First-principles data

Pt3Cr2 [I4/mmm, no. 139] by GGA-PBEsol (remark: without LO-TO splitting) -> top optical phonon 302 cm-1
Cu4PtTa [F-43m, no. 216] by EAM (force field) (remark: without LO-TO splitting) -> top optical phonon 407 cm-1